Calculations on H2 adsorbed on a full inhibitor layer of 3-hexyne (bound by hexyne + H* → C6H11*; 2.7 per nm²) on amorphous WO3 with 4.1 OH per nm² (a model of tungsten's native oxide) (1.46 nm² cell) with r2SCAN+rVV10 (remark: one patch of a glass that a learned potential made) yield a supercell dipole moment change due to adsorption, positive when the positive end points to the vacuum of -0.02 e Å, a zero-point energy correction to the adsorption energy of 0.07 eV and a harmonic-limit adsorption entropy at 250 °C, 1 bar of -84 J/(mol K).

With r2SCAN+rVV10, we obtain for H2 adsorbed on amorphous Si3N4 with 4.3 NH2 and 4.3 NH per nm², carrying the product of N-H* + MoO2(acac)2 → N-MoO2(acac)* + Hacac (2.33 nm² cell) (remark: one patch of a glass that a learned potential made; the precursor's own reaction is doubtful; the reference surface relaxed to a lower form; the slab has a lower form) a supercell dipole moment change due to adsorption, positive when the positive end points to the vacuum of -0.02 e Å, a zero-point energy correction to the adsorption energy of 0.05 eV and a harmonic-limit adsorption entropy at 250 °C, 1 bar of -65 J/(mol K).

With r2SCAN+rVV10, we obtain for bis(ethylcyclopentadienyl)ruthenium adsorbed on GaN(0001) with three OH and one H2O per four surface Ga atoms (1.05 nm² periodic slab model) (remark: the polar slab has an unscreened field; the slab has a lower form) a supercell dipole moment change due to adsorption, positive when the positive end points to the vacuum of 0.15 e Å, a zero-point energy correction to the adsorption energy of 0.02 eV and a harmonic-limit adsorption entropy at 250 °C, 1 bar of -185 J/(mol K).

Calculations on H2O adsorbed on a full inhibitor layer of butyl(dimethylamino)dimethylsilane (bound by SiMe2(nBu)(NMe2) + H* → SiC6H15* + C2H7N; 2.1 per nm²) on amorphous SiO2 with 4.1×10¹⁴ OH/cm² (1.45 nm² periodic slab model) with r2SCAN+rVV10 (remark: one patch of a glass that a learned potential made; the slab has a lower form) yield a supercell dipole moment change due to adsorption, positive when the positive end points to the vacuum of -0.02 e Å, a zero-point energy correction to the adsorption energy of 0.13 eV and a harmonic-limit adsorption entropy at 250 °C, 1 bar of -158 J/(mol K).

With r2SCAN+rVV10, we obtain for H2 adsorbed on Si(100)-(2×1), with one H on each dimer atom, carrying the product of Si-H* + Ru(tmm)(CO)3 → Si-Ru(CO)3(tmm·H)* (1.18 nm² cell) (remark: the precursor's own reaction is doubtful) a supercell dipole moment change due to adsorption, positive when the positive end points to the vacuum of 0.00 e Å, a zero-point energy correction to the adsorption energy of 0.03 eV and a harmonic-limit adsorption entropy at 250 °C, 1 bar of -54 J/(mol K).

Calculations on tetrakis(ethylmethylamido)hafnium adsorbed on TiN(111), with a full layer of F in the places of the next N (0.93 nm² cell) with r2SCAN+rVV10 (remark: crowded by its periodic images) yield a supercell dipole moment change due to adsorption, positive when the positive end points to the vacuum of 0.04 e Å, an adsorbate-induced work function shift of -0.08 eV, a zero-point energy correction to the adsorption energy of 0.02 eV and a harmonic-limit adsorption entropy at 250 °C, 1 bar of -221 J/(mol K).

Calculations on H2O adsorbed on a full inhibitor layer of acetic acid (bound by AcOH + OH* → C2H3O2* + H2O; 4.1 per nm²) on a-MoO3 with 4.1 OH/nm² (Mo native oxide model) (1.46 nm² periodic slab model) with r2SCAN+rVV10 (remark: one patch of a glass that a learned potential made) yield a supercell dipole moment change due to adsorption, positive when the positive end points to the vacuum of -0.37 e Å, a zero-point energy correction to the adsorption energy of 0.08 eV and a harmonic-limit adsorption entropy at 250 °C, 1 bar of -125 J/(mol K).

With r2SCAN+rVV10, we obtain for PH3 adsorbed on Si0.5Ge0.5(100)-(2×1), with one Cl on each dimer atom (1.22 nm² cell) (remark: one random arrangement of the alloy) a supercell dipole moment change due to adsorption, positive when the positive end points to the vacuum of 0.00 e Å and a zero-point energy correction to the adsorption energy of 0.02 eV.

Calculations on tris(acetylacetonato)rhodium adsorbed on clean Cu(111) surface (1.48 nm² periodic slab model) with r2SCAN+rVV10 (remark: a lower, reacted state exists) yield a supercell dipole moment change due to adsorption, positive when the positive end points to the vacuum of 1.17 e Å, an adsorbate-induced work function shift of -1.43 eV, a zero-point energy correction to the adsorption energy of -0.05 eV and a harmonic-limit adsorption entropy at 250 °C, 1 bar of -219 J/(mol K).

Calculations on Mo(CO)6 adsorbed on bare NiSi(010) slab cut from the Pnma cell with b as its shortest edge (1.13 nm² periodic slab model) with r2SCAN+rVV10 (remark: the slab has a lower form) yield a supercell dipole moment change due to adsorption, positive when the positive end points to the vacuum of -0.16 e Å, an adsorbate-induced work function shift of 0.27 eV, a zero-point energy correction to the adsorption energy of -0.01 eV and a harmonic-limit adsorption entropy at 250 °C, 1 bar of -218 J/(mol K).

Calculations on H2 adsorbed on Cu2O(100) with 5.6 bridging OH per nm² (a model of copper's native oxide), carrying the product of O-H* + Mo(MeCp)(CO)2(NO) → O-Mo(CO)2(NO)* + MeCpH (1.43 nm² periodic slab model) with r2SCAN+rVV10 yield a supercell dipole moment change due to adsorption, positive when the positive end points to the vacuum of 0.12 e Å, a zero-point energy correction to the adsorption energy of 0.15 eV and a harmonic-limit adsorption entropy at 250 °C, 1 bar of -117 J/(mol K).

With r2SCAN+rVV10, we obtain for MoF6 adsorbed on θ-TaN(0001) slab with a complete layer of NH sitting where the next N atoms would be (0.89 nm² periodic slab model) (remark: includes a rearrangement of the surface) a supercell dipole moment change due to adsorption, positive when the positive end points to the vacuum of -1.33 e Å, an adsorbate-induced work function shift of 2.71 eV, a zero-point energy correction to the adsorption energy of 0.02 eV and a harmonic-limit adsorption entropy at 250 °C, 1 bar of -164 J/(mol K).

With r2SCAN+rVV10, we obtain for H2 adsorbed on a full inhibitor layer of butanoic acid (bound by nPrCOOH + OH* → C4H7O2* + H2O; 4.5 per nm²) on amorphous Al2O3 with 7.2×10¹⁴ OH/cm² (1.11 nm² periodic slab model) (remark: one patch of a glass that a learned potential made; the reference surface relaxed to a lower form; the slab has a lower form) a supercell dipole moment change due to adsorption, positive when the positive end points to the vacuum of 0.01 e Å, a zero-point energy correction to the adsorption energy of 0.08 eV and a harmonic-limit adsorption entropy at 250 °C, 1 bar of -88 J/(mol K).

Calculations on bis(cyclopentadienyl)dimethylhafnium adsorbed on clean Co(0001) surface (0.84 nm² periodic slab model) with r2SCAN+rVV10 yield a supercell dipole moment change due to adsorption, positive when the positive end points to the vacuum of 1.06 e Å, an adsorbate-induced work function shift of -2.28 eV, a zero-point energy correction to the adsorption energy of -0.02 eV and a harmonic-limit adsorption entropy at 250 °C, 1 bar of -205 J/(mol K).

With r2SCAN+rVV10, we obtain for H2O adsorbed on a full inhibitor layer of acetylacetone (enol) (bound by Hacac + OH* → C5H7O2* + H2O; 2.5 per nm²) on non-crystalline RuO2 skin on Ru(0001) carrying 3.8 OH groups per nm² (native oxide of ruthenium, modelled) (1.57 nm² periodic slab model) (remark: one patch of a glass that a learned potential made) a supercell dipole moment change due to adsorption, positive when the positive end points to the vacuum of -0.02 e Å, an adsorbate-induced work function shift of 0.03 eV, a zero-point energy correction to the adsorption energy of 0.11 eV and a harmonic-limit adsorption entropy at 250 °C, 1 bar of -163 J/(mol K).

With r2SCAN+rVV10, we obtain for bis(hexafluoroacetylacetonato)copper adsorbed on clean Ru(0001) surface (1.57 nm² periodic slab model) (remark: crowded by its periodic images; the adsorbed molecule has a nearly broken bond) a supercell dipole moment change due to adsorption, positive when the positive end points to the vacuum of -0.11 e Å, an adsorbate-induced work function shift of 0.08 eV, a zero-point energy correction to the adsorption energy of -0.15 eV and a harmonic-limit adsorption entropy at 250 °C, 1 bar of -266 J/(mol K).

With r2SCAN+rVV10, we obtain for H2 adsorbed on a full inhibitor layer of HCOOH (bound by HCOOH → CHO2* + ½ H2; 7.2 per nm²) on clean Mo(110) surface (1.54 nm² periodic slab model) a supercell dipole moment change due to adsorption, positive when the positive end points to the vacuum of -0.03 e Å, an adsorbate-induced work function shift of 0.04 eV, a zero-point energy correction to the adsorption energy of 0.07 eV and a harmonic-limit adsorption entropy at 250 °C, 1 bar of -79 J/(mol K).